First-principles data

Calculations on In_Cu substitutional defect in amorphous Cu50Ta50 (site-averaged) with PBEsol on r2SCAN geometries (remark: not checked against measurements; a learned potential made the glass; only 2 sites gave a value) yield a substitution energy (against bulk In and bulk Cu) of 0.58 eV.